First-principles data

According to DFT (PBEsol), KCaBr3 in Cmcm (-2.25% biaxial strain in the (001) plane, other dimensions held) has a lowest optical phonon frequency at Γ (imaginary shown as negative) of 41.20 cm⁻¹.